First-principles data

CaY2InN (space group P4/mmm) by r2SCAN meta-GGA -> absolute value of eQV_zz/h at the nitrogen nucleus 0.153 MHz, highest NQR transition frequency for N 0.114 MHz
triclinic Ag₄TeSe₂ (space group No. 1) by r2SCAN meta-GGA -> elastic stiffness C24 -2.7 GPa, elastic stiffness C25 2.2 GPa, elastic stiffness C26 -1.5 GPa, elastic stiffness C34 -6.0 GPa, elastic stiffness C35 1.6 GPa, elastic stiffness C36 5.0 GPa
tetragonal LaAu₄Zn₂ (space group No. 139) by r2SCAN meta-GGA -> electric field gradient Vzz at La -2.75 ×10²¹ V/m², quadrupole asymmetry parameter for lanthanum 0.00, absolute value of eQV_zz/h at the lanthanum nucleus 13.7 MHz, highest NQR transition frequency for La 2.93 MHz
orthorhombic LiMg₂AlS₄ (space group No. 31) by r2SCAN meta-GGA -> computed bandgap energy 4.5 eV
trigonal NaYSnCl₆ (space group No. 163) by r²SCAN+rVV10 shifted to the HSE06 gap -> direct absorption onset at α = 1 μm⁻¹ 4.41 eV, computed excess of the optical onset over the energy gap 0.29 eV, direct absorption onset at α = 10 μm⁻¹ 4.57 eV, optical absorption coefficient for vertical transitions at a wavelength of 589 nm 0.00 per μm, theoretical maximum power conversion efficiency of a 0.5 μm thick solar cell from direct absorption 0.0 %
monoclinic Ba₂Fe₂P₂N (space group No. 12) by r2SCAN meta-GGA -> shear modulus 39.0 GPa, elastic modulus (E) 95.9 GPa, lateral contraction ratio ν 0.23, D_calc 5.31 g/cm3, K 58.4 GPa, elastic anisotropy (universal index) 0.58
cubic diyttrium trisulfide (space group No. 206) by r²SCAN+rVV10 -> me* (DOS) 0.60 mₑ, effective DOS Nc (T = 300 K) 1.2e+19 cm⁻³, splitting between the lowest and second-lowest conduction bands 0.55 eV, hole effective mass mh* 1.7 mₑ, m*_DOS,h 3.7 mₑ, NV (300 K) 1.8e+20 cm⁻³
tetragonal Cu₂AuPSe₄ (space group No. 121) by r2SCAN meta-GGA -> Cu 3d orbital occupancy per atom 9.8, normalized first moment of the occupied Cu 3d projected density of states about the VBM -2.29 eV, Au 5d orbital occupancy per atom 9.7, normalized first moment of the occupied Au 5d projected density of states about the VBM -3.73 eV, P 3p orbital occupancy per atom 3.0, Se 4p orbital occupancy per atom 4.6